NiSi2 [P-3m1], (11-20) surface, 4.3 Å film by GGA-PBE (remark: doubtful: it includes the strain energy of another functional's geometry) -> specific surface energy 1.17 J m-2
MgZnO2 [Cmmm] by LDA -> incompressibility 130 GPa
(010)-oriented alpha-lead fluoride surface, 3.9 Å film by PBE0@PBE -> theoretical minimum direct band gap 6.591 eV [experimental value: bulk PbF2 (cubic, Fm-3m): band gap = 5.0 eV]
epsilon-gallium telluride [P-6m2], 2D sheet, 3 layers by PBE+rVV10L -> EA 4.13 eV
PdPb2 [I4/mcm], Ni substituting for Pd, 1 in 8 by MACE-MPA-0 (machine-learned potential) -> energy of substitution 0.97 eV
GeSiO4 [C2221], neutral fluorine at an interstitial site, 24-atom cell by HSE06@PBE -> theoretical width of the largest electronic gap close to EF 3.701 eV, theoretical HOMO-LUMO energy gap ΔEHL 2.027 eV, total spin moment ms of the cell 1 Bohr magnetons, maximum site-projected spin moment 0.339 Bohr magnetons
Sc3GaN4 [Pm-3m] by GGA-PBEsol -> excess enthalpy over a mechanical mixture of Fm-3m ScN and Fm-3m GaN 62.22 meV per atom
IrRhAs2I2, 2D sheet by GGA-PBEsol -> electronic DOS in a window of about ±0.4 eV centered on the Fermi energy 0.575 states/eV per atom
CdHgTe2 [P3m1], neutral tellurium-on-cadmium antisite defect, 36-atom cell by GGA-PBEsol -> mean radial displacement of the defect's first coordination shell (positive outward) 0.181 Å, maximum host-atom displacement 0.301 Å
Si4GeC3 [P-43m], nitrogen substitutional on germanium, 1 in 4 by GGA-PBE -> cell length a 4.593 Å, doped-site bond distance d_avg, averaged over the 4 nearest neighbours 1.940 Å, lattice volume change on a per-atom basis -5.807 %
(010)-oriented In3AlGa2P3As3 surface [Cm], 18.3 Å film by PBEsol+D3 -> EA 4.01 eV
SiH [P-3m1], sheet, 2 layers by r2SCAN+D3(BJ) -> ionization potential 5.29 eV